First-principles data

With r2SCAN meta-GGA, we obtain for Si at the Σ13 (510)[001] symmetric tilt grain boundary in fcc Cu (substituting for Cu, 3.07 solute atoms per nm²) a shortest Si-Cu distance of 2.28 Å, a Bader charge of the Si solute of 0.20 e and an expansion normal to the boundary, relative to the clean one of -0.01 Å.